Crystal & Space group & System & Theory & Result \\
\hline
CuInSn$_{2}$O$_{6}$ & R3 & [11$\bar{2}$0] axis strained uniaxially by +1% & MACE-MPA-0 (machine-learned potential) & E$_{strained}$ − E$_{unstrained}$ 0.652 meV per atom; σ (uniaxial, tension positive) 1.647 GPa \\
Ag$_{5}$F$_{4}$I & I4/m & (001) in-plane biaxial strain of +2.25% & GGA-PBEsol & E$_{strained}$ − E$_{unstrained}$ 6.069 meV per atom; mean biaxial stress (tension positive) 2.567 GPa \\